At the PET-OMat-S (machine-learned potential) level, P substituting for S (P(S)) in Y5Se5S2 [C2/m, monoclinic] (1 in 6) shows a ΔE_sub of 1.46 eV.
At the PBEsol level, Y2ZnSn [P2_1/m, monoclinic] shows an average volume per atom of 24.9 A^3/atom.
According to r2SCAN, LaCo2Ga5 [Immm, orthorhombic] has an E_form of -0.42 eV atom⁻¹.
According to MGGAC, a two-dimensional crystal of ordered In0.5Ga0.5Cl3 has an IP of 8.84 eV.
At the PBEsol level, Sr5CaSSe3Te2 [Cm, monoclinic] shows a ΔE_mix vs. C2/m Ca6SSe3Te2 and C2/m Sr6SSe3Te2 of 14.41 meV/atom.
According to PBEsol, a neutral P vacancy (V(P)) (site 6 of 6) in In3GaAl2P6 [Cm, monoclinic] (36-atom cell) (remark: doubtful) has a total magnetic moment per cell of 0.086 Bohr magnetons and a highest spin moment of any atom of 0.007 Bohr magnetons.
At the HSEsol level, Lu2BiO2(101) [I4/mmm, tetragonal] (7.2 Å film) shows an electronic DOS in a window of about ±0.2 eV centered on the Fermi energy of 0.188 states/eV per atom.
According to AM05, C substituting for N (C(N)) (next to 2 Mg, 3 Nb and 1 Sc) in MgScNb2N4 [P2/m, monoclinic] (1 in 16) (remark: doubtful: it includes the strain energy of another functional's geometry) has a ΔE_sub of 2.32 eV.
At the r2SCAN level, Au8AgIn2(001) [Immm, orthorhombic] (11.8 Å film) shows an electronic DOS in a window of about ±0.2 eV centered on the Fermi energy of 0.320 states/eV per atom.
At the PET-OMat-S (machine-learned potential) level, a neutral Na vacancy (9-fold site) in hexagonal Na3P [P63/mmc] (24-atom cell, P-rich) shows a ΔE_f of 0.68 eV.
At the PBEsol level, TiIrAu [C2/m] shows a Debye temperature from elastic constants of 281.1 K.
At the r2SCAN level, ScZr4N4(001) [I4/m, tetragonal] (9.1 Å film) shows an electronic DOS in a window of about ±0.2 eV centered on the Fermi energy of 0.456 states/eV per atom.